[DFT (r2SCAN)] a regular Si-Si bond with added H and OH near the interface of SiO2 on Si(001) (model 3), 1.6 Å into the Si from interface 1 (remark: one site in one model; its depth differs with its charge; this method missed its lab check): O-H bond length (charge state 0) = 0.972 Å, harmonic O-H stretch wavenumber (charge state 0) = 3504 cm-1, anharmonic O-H stretch wavenumber (charge state 0) = 3230 cm-1, harmonic O-D stretch wavenumber (charge state 0) = 2551 cm-1, anharmonic O-D stretch wavenumber (charge state 0) = 2406 cm-1
[DFT (r2SCAN)] Al on Ga's site with added H near the interface of amorphous SiO2 on β-Ga2O3(-201), 2.5 Å into β-Ga2O3 from interface 1 (remark: one site in one model; this method missed its lab check): O-H bond length (charge state +1) = 0.975 Å, harmonic O-H stretch wavenumber (charge state +1) = 3539 cm-1, anharmonic O-H stretch wavenumber (charge state +1) = 3306 cm-1, harmonic O-D stretch wavenumber (charge state +1) = 2577 cm-1, anharmonic O-D stretch wavenumber (charge state +1) = 2453 cm-1
[DFT (r2SCAN)] V_O with 2 added H near the m-HfO2(001)/a-SiO2 interface, 0.2 Å from interface 1 in m-HfO2 (remark: one site in one model; the passivant doesn't stay bonded at the defect; the defect moves or rebonds away from this site; this method missed its lab check): O-H bond length (charge state +4) = 0.969 Å, harmonic O-H stretch wavenumber (charge state +4) = 3716 cm-1, anharmonic O-H stretch wavenumber (charge state +4) = 3545 cm-1, harmonic O-D stretch wavenumber (charge state +4) = 2705 cm-1, anharmonic O-D stretch wavenumber (charge state +4) = 2614 cm-1